crystal & symmetry & expt. & method & result \\
\hline
Pr2C2H & No. 15 & - & r2SCAN & density 5.56 g/cm³; energy above competing phases -1 meV/atom; states at Fermi level 0.29 per eV per atom \\
Zn2SiO4 & No. 122 & Zn2SiO4 (willemite, R-3): density = 4 g/cm³ & r2SCAN & density 4.67 g/cm³; energy above competing phases 15 meV/atom; cohesive energy 4.96 eV/atom \\
FeIr7 & Fm-3m & - & r2SCAN & density 20.73 g/cm³; energy above competing phases -18 meV/atom; cohesive energy 6.89 eV/atom; states at Fermi level 0.73 per eV per atom \\
Na2TeO4 & No. 14 & Na2TeO4 (orthorhombic, Pbcn): density = 4.28 g/cm³ (measured density) & r²SCAN+rVV10 & density 4.35 g/cm³; energy above competing phases -16 meV/atom; cohesive energy 3.91 eV/atom \\